First-principles data

diamond cubic silicon (space group Fd$\bar{3}$m), Sb substitutional complexed with a Si vacancy (Sb$_{Si}$–V$_{Si}$), charge 0, spin 1/2, about Cs symmetry, nucleus: Si with 3 Si at 2.34 to 2.35 Å and 1 Sb at 2.59 Å, 6.02 Å from the atom with the most spin; HSE06 hybrid DFT (remark: the ground state is unsure; the isotropic part lacks core polarization); ²⁹Si principal hyperfine coupling constant (smallest in magnitude): -11.4 MHz; intermediate-magnitude principal value of the ²⁹Si hyperfine tensor: -11.7 MHz; silicon-29 hyperfine interaction along the principal axis of strongest coupling: -26.5 MHz